Simulation summary

formula & space group & case & functional & remark & surface formation energy [J m-2] \\
\hline
KSn3Te4 & Cmmm & (010) surface & r²SCAN+rVV10 & - & 0.26 \\
AsMnZr & Pnma & (210) slab & r²SCAN+rVV10 & - & 1.59 \\
Pd$_{13}$Te$_2$ & P$\bar{1}$ & (010) slab & DFT (r2SCAN) & - & 1.09 \\
Li2CuSb & F-43m & (221) surface & r²SCAN+rVV10 & may be polar & 0.73 \\